Calculated properties

pristine W(110), reaction RuCpEt(CO)2 → Ru(C5H5)(CO)2* + Et* (RuCpEt(CO)2 = dicarbonyl(cyclopentadienyl)(ethyl)ruthenium), 1.13 nm² cell, gas at 10 Pa / transition-state theory on r2SCAN+rVV10 (remark: this method missed its lab check on sticking probabilities; with estimated vibrations) / log10 of the site-normalized net reaction rate in s⁻¹ at 150 °C, with competing channels neglected: 4.2 / log10 of the site-normalized net reaction rate in s⁻¹ at 250 °C, with competing channels neglected: 4.2 / log10 of the site-normalized net reaction rate in s⁻¹ at 350 °C, with competing channels neglected: 4.1 / log10 of the site-normalized net reaction rate in s⁻¹ at 450 °C, with competing channels neglected: 4.1
orthorhombic RhSi (space group Pnma) / GGA-PBEsol (remark: not checked against measurements) / resistivity–mean free path product for transport along a, constant-λ approximation: 107 ×10⁻¹⁶ Ω m² / (ρ₀λ)_b, constant mean free path: 17.6 ×10⁻¹⁶ Ω m² / c-axis ρ₀λ figure of merit in the constant-mean-free-path approximation: 31.0 ×10⁻¹⁶ Ω m² / direction-averaged ρ₀λ product (constant mean free path approximation): 30.5 ×10⁻¹⁶ Ω m²
Si-O bond breaking by HF + H3O⁺ (aqueous, SiO_xN_y cluster model Si(NH2)2(OH)-OSiH3), 3 further explicit waters, etchant at 1 mol/L, its parts already together, associative path / ωB97M-V/C-PCM//B3LYP-D4 (remark: this method missed its lab check) / Gibbs energy ΔG at 25 °C of the third intermediate (an adduct) referenced to infinitely separated reactants: -119.8 kJ/mol / ΔG(INT4) vs. separated reactants (adduct, 25 °C): -87.7 kJ/mol / ΔG of the fifth intermediate (adduct) vs. separated reactants at 25 °C: -94.7 kJ/mol / Gibbs free energy of TS6 (Si-O bond cleavage) relative to the separated reactants at 25 °C: -85.2 kJ/mol / free energy of the product complex with respect to the isolated reactants at 25 °C: -109.1 kJ/mol
hydroxylated α-Al2O3(0001) surface with 15.3 bridging OH groups per nm², ordered monolayer of the aminosilane C8H21NSi (O-H* + R-SiMe2(NMe2) → O-SiMe2R* + HNMe2, R = butyl), 2.56 molecules per nm², 2 per cell / optB88-vdW on rev-vdW-DF2 geometries (remark: not checked against measurements) / energy of reaction per attached molecule starting from the unfunctionalised substrate and the gas (negative if downhill): -0.86 eV
clean GaAs(111)B-(2×2) surface, reaction Al(CH3)3(g) → Al(CH3)2* + CH3* (dissociative adsorption) at two atoms of one trimer (bare As and bare As), 1.66 nm² cell / r2SCAN+rVV10 (remark: not checked against measurements) / adsorption energy before reaction, E(adsorbed) − E(separated): -0.61 eV / reaction energy relative to the separated reactants: -0.90 eV
amorphous HfO2 with 6.7 OH per nm², reaction [C4H9O3P]H* + HfCp(NMe2)3 → [C4H9O3P]Hf(C5H5)(NMe2)2* + HNMe2 (HfCp(NMe2)3 = (cyclopentadienyl)tris(dimethylamido)hafnium) at a full inhibitor layer of butylphosphonic acid (bound by BuPO3H2 + OH* → PC4H10O3* + H2O; 3.3 per nm²), less one molecule per cell,, 1.19 nm² cell / ωB97M-V//r2SCAN+rVV10 (remark: not checked against measurements; from a constrained structure, not a true saddle; one patch of a glass that a learned potential made) / transition-state energy relative to the separated reactants: -0.89 eV / activation barrier relative to the adsorbed state: 0.44 eV
ZrSi2-type LuGe2 / TASK (remark: not checked against measurements) / specific Sharvin conductance, (001) plane: 0.732 ×10¹⁵ S/m² / specific Sharvin conductance, (100) plane: 0.621 ×10¹⁵ S/m² / specific Sharvin conductance, (010) plane: 0.386 ×10¹⁵ S/m² / specific Sharvin conductance, (110) plane: 0.613 ×10¹⁵ S/m² / specific Sharvin conductance, (101) plane: 0.651 ×10¹⁵ S/m² / specific Sharvin conductance, (011) plane: 0.721 ×10¹⁵ S/m²
I atom transfer from adsorbed SiCl2I to the Si-terminated (112) surface of tetragonal WSi2, leaving SiCl2* / RPBE//rev-vdW-DF2 (remark: the saddle has no imaginary mode on a rigid slab; the surface itself rearranges) / intrinsic activation energy of the surface step, from the adsorbed reactant: 0.46 eV
Mn substituting for Ru at the Σ5 (310)[001] symmetric tilt grain boundary in CsCl-type RuAl, 1.18 solute atoms per nm² / PBEsol + Landauer transport (remark: the same calculation in r2SCAN missed its lab check on pure metals' clean boundaries; what a magnetic solute adds depends strongly on the functional; may not be converged) / spin-up specific resistance: 4.25 fΩ m² / spin-down RA product: 4.21 fΩ m²
Hf0.5Zr0.5O2:(Al,F) in the polar Pca2₁ phase, 3.12% cation-site Al and 1.56% anion-site F, stress-free, one quasi-random Zr16Hf15AlO63F cell / r2SCAN+rVV10 (remark: not checked against measurements) / calculated band gap E_g (counting any defect levels): 4.60 eV
gas-phase reaction Si(CH3)2(N(CH3)2)2 + Si(O)(OSiH3)2 → Si(CH3)2(N(CH3)2)(OSi(OSiH3)2(N(CH3)2)), second reactant: a molecular model of a silanone, which is an Si=O; surface modeled: silica / PBE0-D3(BJ)//ωB97X-D3(BJ) (remark: not checked against measurements) / ΔH of reaction at 298 K: -339.4 kJ/mol
gas-phase reaction As(SiMe3)3 → As(SiMe3)2 + SiMe3 / CCSD(T)//PBE0-D3(BJ) / ΔH_diss(298 K) of the bond: 308.6 kJ/mol
low-density amorphous InGaZnO4 (4.75 g/cm³), O atom (neighbours Ga at 1.84 Å (which has 3 O), Zn at 1.92 Å (4 O), In at 2.08 Å (5 O); 2.85 Å from the defect) at an O vacancy (charge +1; the missing O was bonded to 2 In and 1 Ga; nearest metals In at 1.8 Å, Ga at 2.0 Å, Zn at 3.0 Å, In at 3.1 Å and Ga at 3.4 Å) / r²SCAN (remark: not checked against measurements; a learned potential made the glass; this form is never the stable one in HSE06) / ¹⁷O isotropic hyperfine coupling constant: -33.2 MHz / smallest-magnitude principal value of the ¹⁷O hyperfine tensor: -20.9 MHz / intermediate-magnitude principal component of the oxygen-17 hyperfine interaction: -21.3 MHz / principal value of A(¹⁷O) with the largest magnitude: -57.2 MHz
the reaction cyclo[CCH2CH2CHCH(O)CH2CH2CH]* → cyclo[CCCH2CH2CH(O)CHCH2CH2]* + H* on Ir(211) / RPBE//rev-vdW-DF2 / intrinsic activation energy of the surface step, from the adsorbed reactant: 0.35 eV
substitutional F on the O site in amorphous In-Zn-O (In:Zn = 1:5), charge +1, as a fluoride ion, with F bonded to Zn at 2.00 Å, Zn at 2.05 Å, Zn at 2.06 Å / r²SCAN (remark: a learned potential made the glass) / harmonic wavenumber of the highest localised defect vibration (host immobilised): 404 1/cm / Bader charge on that F atom: -0.79 e
H_O (one H on an O site) in amorphous In-Sn-Zn oxide with In:Sn:Zn = 3:1:2, mean over sites / r²SCAN (remark: a learned potential made the glass; not checked against measurements; the RPA puts such levels lower in energy; some of its traps are shallow in r2SCAN, and may ionise in a larger cell) / transition level ε(+1/−1) measured down from the CBM: -1.21 eV / E_CBM − ε(+1/-1), with any energy-lowering hop made in each charge state: -1.28 eV